Calculated properties

- BeGaAlSe4 in I-4, +1.6% biaxial strain in the (001) plane: B3LYP+SOC atomic volume 24 Å³ per atom
- Ti4TaV3Mn2 in Amm2, orthorhombic, uniaxial [100] strain of +2%: DFT-PBEsol atomic volume 14 Å³ per atom